WC run on NbV2C3 in Immm (remark: doubtful: it includes the strain energy of another functional's geometry) finished: enthalpy of mixing ΔH_mix from the Fm-3m end members NbC and VC = 58.77 meV atom⁻¹